formula, system, functional, remark, result
SiO2 on GaN(1-100), O atom (bonded to 2 Si at 1.59 to 1.65 Å with an angle of 129°; 3.9 Å from the defect's centre; 3.3 Å into the amorphous SiO2 from the interface) at an N vacancy (charge +3; 0.6 Å into the GaN from the interface) in a stack, HSE06 ΔSCF, atoms' shifts narrowly missed their lab check; one small model of the interface; includes a wider rearrangement of the stack; atoms move off their sites; not converged with the cell's size, O 1s core-level shift relative to the same atom in the defect-free structure 4.62 eV
amorphous In-Ga-O with In:Ga = 1:5, "O atom (neighbours Ga at 1.78 Å (which has 4 O), Ga at 1.85 Å (5 O), Ga at 2.03 Å (5 O)), pristine structure from quench run 3", HSE06 ΔSCF on r2SCAN geometries, not checked against measurements; a learned potential made the glass, XPS chemical shift ΔEb of the O 1s level relative to its mean in the defect-free film 0.21 eV